Within r2SCAN on HSE06 geometries, the complex formed by a carbon atom occupying a silicon lattice site and an interstitial lithium atom in quartz (SiO2) [P3221] (q = 0, S = 1/2, approximately C1 symmetry) is found to have a net spin on all the C atoms of 0.68 electrons, a net spin on all the Li atoms of 0.01 electrons, a net spin on all the O atoms of 0.29 electrons and a net spin on all the Si atoms of 0.02 electrons.
Within DD-PBE0 on HSE06 geometries, C on Si's site next to S on C's site in 4H-SiC [P63mc] (4H polytype, charge +1, spin 1/2, on the hexagonal site of C and the quasi-cubic site of Si, about Cs symmetry) is found to have a net spin on all the C atoms of 0.69 electrons, a net spin on all the S atoms of 0.04 electrons and a net spin on all the Si atoms of 0.26 electrons.
The complex formed by magnesium on a lattice site and nitrogen on a lattice site in diamond (C) (q = 0, S = 1/2, approximate Cs symmetry) was studied in PBEsol on HSE06 geometries (remark: not a gapped ground state in this method), where its net spin on all the C atoms equals 0.93 electrons, its net spin on all the Mg atoms equals 0.07 electrons and its net spin on all the N atoms equals 0.00 electrons.
Within r2SCAN on HSE06 geometries, C on O's site next to Zr on Hf's site in HfO2 [Pca21] (charge +1, spin 1/2, on the O site with 4 Hf at a mean 2.18 Å, about C1 symmetry) (remark: the electron may be partly the host's own) is found to have a net spin on all the C atoms of 0.64 electrons, a net spin on all the Hf atoms of 0.10 electrons, a net spin on all the O atoms of 0.26 electrons and a net spin on all the Zr atoms of 0.00 electrons.
The complex formed by a carbon atom occupying an oxygen lattice site and a missing oxygen atom in monoclinic Ga2O3 (charge state -1, total spin 1/2, on two O sites coordinated by 3 and 4 Ga atoms at average distances of 1.91 and 2.01 Å respectively, approximate point group Cs) was studied in PBEsol on HSE06 geometries (remark: this charge is never the stable one), where its net spin on all the C atoms equals 0.05 electrons, its net spin on all the Ga atoms equals 0.58 electrons and its net spin on all the O atoms equals 0.37 electrons.